- BiSbSe3, two-dimensional crystal: r²SCAN+rVV10 EA 4.87 eV
- CdSn5O6, sheet, +1.6% biaxial strain in its plane: r²SCAN+rVV10 (remark: doubtful) EA 3.17 eV
- ZrSe3, two-dimensional crystal, +4.8% biaxial strain in its plane: PBEsol EA 4.74 eV
- CrAsS4, sheet, on the lattice of CrPS4: PBEsol EA 5.52 eV
- ordered Hf0.75Ti0.25S2, two-dimensional crystal, +3% biaxial strain in its plane: HISS EA 5.28 eV
- WMoO6, sheet, -1% biaxial strain in its plane: r2SCAN (remark: doubtful) EA 7.69 eV
- CdCl2, sheet: BLYP EA 4.35 eV
- SnMgSSe, sheet, +2.25% biaxial strain in its plane: vdW-DF-cx (remark: doubtful) EA 4.55 eV
- Ga2InTeSe2, two-dimensional crystal, +1% uniaxial strain in its plane, at right angles to a shortest lattice vector: SCAN (remark: doubtful) EA 3.95 eV
- ordered Hf0.75Ti0.25Se2, two-dimensional crystal: HISS EA 5.06 eV
- PbI2, sheet, +0.5% biaxial strain in its plane: WC EA 3.92 eV
- Pb2SeTe, sheet: PBEsol (remark: doubtful) EA 3.52 eV
- WS2, two-dimensional crystal, +1% biaxial strain in its plane: LDA EA 4.13 eV
- GaB3N2P2, sheet, -2% uniaxial strain in its plane, at right angles to a shortest lattice vector: LDA (remark: doubtful: the cell may not be fully relaxed) EA 3.89 eV
- ordered SnSe0.5Te0.5, two-dimensional crystal, +1.2% biaxial strain in its plane: r2SCAN EA 3.49 eV
- WMoS3Se, sheet, +2% uniaxial strain in its plane, at right angles to a shortest lattice vector, other dimensions held: mTASK (remark: doubtful) EA 4.13 eV
- Mo2S2SeTe, two-dimensional crystal: TASK (remark: doubtful) EA 4.27 eV
- Ge3S4Se2, two-dimensional crystal: r2SCAN EA 5.62 eV
- Sn3TiSe8, two-dimensional crystal, +1.5% uniaxial strain in its plane, at right angles to a shortest lattice vector: MS0 EA 5.76 eV
- GeBiSbS4, two-dimensional crystal: HSE06@PBE EA 4.85 eV
- ordered PtS0.5Se1.5, two-dimensional crystal, on the lattice of Ge2SSe3: PBEsol (remark: doubtful) EA 4.55 eV
- PbFI, two-dimensional crystal, +2% uniaxial strain in its plane, at right angles to a shortest lattice vector, other dimensions held: N12-SX EA 3.82 eV
- Sb2S3, two-dimensional crystal: r2SCAN EA 4.08 eV
- MoW3S7Se, two-dimensional crystal: SCAN (remark: doubtful) EA 4.09 eV